{"compound": "(101)-oriented alpha-cristobalite SiO2 with 4.9 Q3 Si-OH surface sites per nm²", "system": "band of the Si-O stretch of O bonded to Hf and Si (mixed with the Si-O stretch of OH bonded to Si; one mode per cell) at the reacting site after the step O-Hf(OMe)3* → O-HfH(OMe)2* + H2C=O (earlier: Hf(OMe)4 monomer binds at O-H and loses OMe as MeOH), cell area 1.6 nm²", "method": "r²SCAN+rVV10", "remark": "the product may have lower forms", "mean length of the bonds involved in the stretch [Å]": 1.612, "Cartesian interatomic force constant along the bond [eV/Å²]": 26.1, "relative contribution of the named vibration to the band [%]": 46}